DFT results

gaseous GeCl3(dmae), name: trichloro(2-dimethylaminoethoxy)germane
functional: ωB97M-V//ωB97X-D3(BJ)
N 2p weight in the hole orbital created by vertical ionization: 49 %
Cl 3p weight in the hole orbital created by vertical ionization: 16 %
H 1s weight in the hole orbital created by vertical ionization: 14 %
O 2p weight in the hole orbital created by vertical ionization: 9 %
C 2p weight in the hole orbital created by vertical ionization: 7 %
root-mean-square radius of the orbital emptied on vertical ionisation: 2.0 Å

gaseous GeMe3(NC4H8), name: trimethyl(pyrrolidino)germane
functional: ωB97M-V//ωB97X-D3(BJ)
N 2p weight in the hole orbital created by vertical ionization: 69 %
H 1s weight in the hole orbital created by vertical ionization: 15 %
C 2p weight in the hole orbital created by vertical ionization: 10 %
root-mean-square radius of the orbital emptied on vertical ionisation: 1.6 Å

gaseous ZnMe(NC4H8), name: methyl(pyrrolidino)zinc
functional: ωB97M-V//ωB97X-D3(BJ)
N 2p weight in the hole orbital created by vertical ionization: 76 %
H 1s weight in the hole orbital created by vertical ionization: 13 %
C 2p weight in the hole orbital created by vertical ionization: 5 %
root-mean-square radius of the orbital emptied on vertical ionisation: 1.5 Å

gaseous Ti(NMe2)(OH)3, name: (dimethylamido)trihydroxotitanium
functional: ωB97M-V//ωB97X-D3(BJ)
N 2p weight in the hole orbital created by vertical ionization: 64 %
H 1s weight in the hole orbital created by vertical ionization: 16 %
Ti 3d weight in the hole orbital created by vertical ionization: 10 %
O 2p weight in the hole orbital created by vertical ionization: 4 %
root-mean-square radius of the orbital emptied on vertical ionisation: 1.6 Å

gaseous Hf(NMe2)3(OEt), name: tris(dimethylamido)(ethoxo)hafnium
functional: ωB97M-V//ωB97X-D3(BJ)
N 2p weight in the hole orbital created by vertical ionization: 70 %
H 1s weight in the hole orbital created by vertical ionization: 18 %
Hf 5d weight in the hole orbital created by vertical ionization: 6 %
root-mean-square radius of the orbital emptied on vertical ionisation: 1.7 Å

gaseous NS, name: nitrogen monosulfide
functional: ωB97M-V//ωB97X-D3(BJ)
N 2p weight in the hole orbital created by vertical ionization: 49 %
S 3p weight in the hole orbital created by vertical ionization: 48 %
root-mean-square radius of the orbital emptied on vertical ionisation: 1.4 Å

gaseous SiH3(hmds), name: (bis(trimethylsilyl)amino)silane
functional: ωB97M-V//ωB97X-D3(BJ)
N 2p weight in the hole orbital created by vertical ionization: 59 %
C 2p weight in the hole orbital created by vertical ionization: 23 %
H 1s weight in the hole orbital created by vertical ionization: 11 %
root-mean-square radius of the orbital emptied on vertical ionisation: 2.1 Å

gaseous TiCp(NMe2)3, name: (cyclopentadienyl)tris(dimethylamido)titanium
functional: ωB97M-V//ωB97X-D3(BJ)
N 2p weight in the hole orbital created by vertical ionization: 68 %
H 1s weight in the hole orbital created by vertical ionization: 15 %
C 2p weight in the hole orbital created by vertical ionization: 10 %
Ti 3d weight in the hole orbital created by vertical ionization: 6 %
root-mean-square radius of the orbital emptied on vertical ionisation: 2.1 Å